CsPbF3 (Amm2, no. 38) | PBEsol+D3(BJ) (remark: doubtful: it includes the strain energy of another functional's geometry) | E_form: -2.49 eV/atom
In2GaAl3P6 (Cm, no. 8) | PBE+D3(BJ) (remark: doubtful: it includes the strain energy of another functional's geometry) | E_form: -0.41 eV/atom
Sc2Ga3AlN6 (P3m1, no. 156) | GGA-PBEsol | relative permittivity ε_r (electronic contribution, averaged over directions): 8.588 | directionally averaged long-wavelength refractive index: 2.931
NbRu2Al (Fm-3m), neutral Ru vacancy, 32-atom cell, from the pure elements | GGA-PBEsol (remark: doubtful: it includes the strain energy of another functional's geometry) | formation energy: 2.66 eV
HgP4 (P21/c, no. 14) | r²SCAN | mean atomic volume: 21.7 A^3/atom
MoSSe (C2/m) | PBE+D3(BJ) | unit-cell edge length a: 25.47 angstrom | b lattice parameter: 3.211 angstrom | cell length c: 5.549 angstrom | D_calc: 6.181 g/cm3 | mean nearest-neighbour distance: 2.439 angstrom | angle β between the conventional lattice vectors a and c: 101.4 degrees
(010)-oriented In3PAsSb surface (Imm2, no. 44), 6.5 Å thick | GGA-PBE (remark: doubtful: it includes the strain energy of another functional's geometry) | surface energy γ: 0.45 J m⁻²
Ti5CN4 (C2/m, no. 12), neutral vacant Ti site (next to 2 C and 4 N), 30-atom supercell, referenced to the pure elements | LDA (remark: doubtful: it includes the strain energy of another functional's geometry) | formation energy: 5.32 eV
ScInN2 (Pmn21), S substituting for N (next to 1 In and 3 Sc), 1 in 16 | LDA | calculated largest eigenvalue gap in the neighborhood of the Fermi level: 1.444 eV | calculated energy gap between occupied and unoccupied states: 0.000 eV
LaYO3 (P3m1, no. 156), neutral vacant O site (4-fold site), 30-atom supercell, referenced to the pure elements | GGA-PBEsol (remark: doubtful: it includes the strain energy of another functional's geometry) | formation energy: 6.80 eV
ordered Sr0.5Ca0.5TiO3 (I-42m, no. 121) | GGA-PBEsol | calculated direct band gap: 2.208 eV
AgMnPO4 (P-1), Sn substituting for P (site 1 of 2), 1 in 4 | PBE+U | cell spin magnetic moment: 19 μ_B | max. atomic spin moment m_s: 4.670 μ_B